First-principles data

1. Mo2SeSTe2, sheet: Stillinger-Weber (force field) (remark: doubtful: the cell and its end members may not have kept one structure) energy of mixing from MoSTe and MoSeTe as such sheets 0.628 meV/atom
2. Mo4SeS3Te4, sheet: HSE06 (remark: doubtful: it includes the strain energy of another functional's geometry) energy of mixing from MoSTe and MoSeTe as such sheets -2.079 meV/atom